Computed values

Crystal  System  Functional  Remark  Core-level Hf 4f7/2 binding energy (from the vacuum level of the adsorbate-free surface, calibrated to one measured line) [eV]
non-crystalline Al$_{2}$O$_{3}$ carrying 7.2 OH per nm² of surface  Hf atom (bonded to 4 O, and to 3 O of the surface) of intact adsorbed Hf(OEt)4, θ = 0.45 nm⁻²  HSE06 ΔSCF on r2SCAN+rVV10 geometries  its lab check passed, but had no case like this; one small patch, and a learned potential made the glass; the surface is metastable, as it has a lower form; its calibration, in a metal, may not carry over; a bond of the surface opens; less sure for a transition metal in a compound  21.02
clean (001)-oriented monoclinic HfO$_{2}$ surface  surface Hf atom (bonded to 6 O, and to O of the adsorbate; 1.2 Å below the adsorbate-free surface's top heavy atom) beside intact adsorbed CO2, θ = 0.95 nm⁻²  PBEsol ΔSCF on r2SCAN+rVV10 geometries  its lab check passed, but had no case like this; the surface is metastable, as it has a lower form; its calibration, in a metal, may not carry over; less sure for a transition metal in a compound  22.06